DFT-LDA predicts that monoclinic AlGaInB₂Sb₅ in Cm (remark: doubtful: it includes the strain energy of another functional's geometry) has a ΔH_mix relative to InGaAl₃Sb₅ (Cm) and InGaB₃Sb₅ (Cm) of 39.03 meV per atom.